Compound  Symmetry  Case  Theory  Remark  Result
Rb3SbSeTe3  R3m, #160  -  DFT-PBEsol  -  single-crystal elastic constant C44 5.27 GPa
WVO4  I41md  +1.5% uniaxial strain along [100]  MACE-MPA-0 (machine-learned potential)  -  strain energy per atom 2.072 meV per atom; uniaxial stress σ (positive in tension) 3.764 GPa
Li3MgIr4Zn4  Cm, #8  -  r²SCAN+D3(BJ)-ATM+SOC  -  mean density of states in a window of roughly ±0.4 eV centred on E_F 0.547 states/eV per atom
In2HfZrF10  Cm, #8  -  DFT-r2SCAN  doubtful  hole effective mass (harmonic mean over directions) 1.378 m₀
FeAlGe  Pnma, #62  -  TPSS  doubtful: it includes the strain energy of another functional's geometry  total-energy difference E − E_P4/nmm 54.16 meV per atom
CaS2C2O6F6  R-3, #148  -1.2% (0001) biaxial strain  HSE06+D3(BJ)  -  calculated energy gap 8.67 eV
Sr3Ta2O8  R-3m, #166  uniaxial [1-100] strain of -2%  DFT-r2SCAN  doubtful: the cells may differ in a second way, such as a distortion that only some of them made, so their differences needn't come from the stated change  calculated energy gap 4.85 eV
Ge2S3H2  R-3  -  GW (G0W0 from PBEsol)  -  calculated energy gap 4.18 eV
HfPd  P4/nmm, #129  -  DFT-r2SCAN  -  atomic volume 18.2 Å³/atom
BaSr2RuSb2O6  P3m1  +1% biaxial strain in the (0001) plane  DFT-r2SCAN  -  out-of-plane strain ε_⊥ for the (0001) orientation -0.495 %
CuAlSSe  P1, #1  P1-type order, 58% pairs of dissimilar atoms  DFT-r2SCAN  -  formation enthalpy -0.86 eV atom⁻¹
Ba5YC6  C2/m, #12  +1.5% strain along [010], no Poisson relaxation  DFT-PBEsol  -  mean density of states in a window of roughly ±0.4 eV centred on E_F 1.141 states/eV per atom; strain energy per atom 0.770 meV per atom; uniaxial stress σ (positive in tension) 0.955 GPa
C6H10N4O  P-1, #2  -  PBEsol+D3(BJ)  -  electron effective mass m* 2.79 m₀
TaVSSe3  P3m1, #156  -  rev-vdW-DF2  -  mean density of states in a window of roughly ±0.2 eV centred on E_F 0.587 states/eV per atom; spin polarization P close to the Fermi level -4.82 %; highest spin magnetic moment among all atomic sites 0.479 μ_B
TiPt9Cu2  I4/mmm, #139  I4/mmm-type order, 67% pairs of dissimilar atoms  MACE-MPA-0 (machine-learned potential)  -  atomic volume 15.0 Å³/atom
HfSn2Se6  R-3  -1% biaxial strain in the (0001) plane  HSE06+D3  -  lattice parameter a 6.520 Å; cell parameter along the c axis 19.35 Å; ρ_calc 6.221 g/cc; average distance from each atom to its closest neighbor 2.683 Å; shortest Sn–neighbor distance in the first coordination shell 2.689 Å; distance from tin to the furthest atom in its first coordination sphere 2.689 Å
TiTcPdAl  F-43m, #216  -  PET-OMat-S (machine-learned potential)  -  lowest ω_opt(Γ) (< 0 if imaginary) 205.5 1/cm
CsK2RhO2  I4/mmm, #139  +3% (001) biaxial strain  DFT-HSE06  -  out-of-plane strain ε_⊥ for the (001) orientation -2.060 %
ScAl2Ga2N5  I-4m2  -1% biaxial strain in the (001) plane  DFT-PBEsol  -  strain energy per atom 1.770 meV per atom; mean in-plane stress σ_∥ (positive = tensile) -2.397 GPa
CoPt4Cu3  P3m1, #156  -  EAM (force field)  -  single-crystal elastic constant C44 45.59 GPa; Poisson's ratio (Voigt–Reuss–Hill average) 0.375; longitudinal sound velocity v_l (polycrystalline) 3.930 km s⁻¹; transverse acoustic velocity v_T in polycrystalline form 1.759 km s⁻¹; Θ_D (elastic) 251.4 K
USb2O6  P-3m1, #164  -  MS0  -  formation enthalpy -1.98 eV atom⁻¹
Ta4SnC2Te  P-6m2, #187  -  PET-MAD-S 1.6 (machine-learned potential)  -  atomic volume 16.0 Å³/atom
Sc5AgAu4  P4/mmm, #123  -  DFT (LDA)  doubtful  mean density of states in a window of roughly ±0.2 eV centred on E_F 0.838 states/eV per atom
PtMn8  I4/mmm  -  DFT-r2SCAN  doubtful: a missing or small moment may come from starting with too little spin, or none  formation enthalpy 0.45 eV atom⁻¹